First-principles data

CdMg₄O₅(010) surface (Immm, no. 71), 6.5 Å thick / PBEsol / conduction band minimum below the vacuum level 2.82 eV
F₂Sr, (111)-oriented slab, about 10 Å thick, with hydrogen in place of the outermost fluorine / r2SCAN / conduction band minimum below the vacuum level 0.92 eV
chalcopyrite AgInS₂(110) surface, 6.2 Å thick / PBEsol / conduction band minimum below the vacuum level 4.35 eV
chalcopyrite AlCuTe₂(110) surface, 4.2 Å thick / PBEsol / conduction band minimum below the vacuum level 3.74 eV
α-NaS(101̄0) surface (P6̄2m, no. 189), 17.6 Å thick / PBE0@PBE / conduction band minimum below the vacuum level 2.52 eV
Ga2NP (R3m), (11-20) surface, 5.3 Å film / PBE / conduction band minimum below the vacuum level 4.53 eV
matlockite-type BiIO, 2D slab, 3L / HSE06@PBE / conduction band minimum below the vacuum level 4.53 eV
CdSeTeZn(112̄0) surface (P3m1, no. 156), 4.4 Å thick / HSE06@PBE / conduction band minimum below the vacuum level 3.25 eV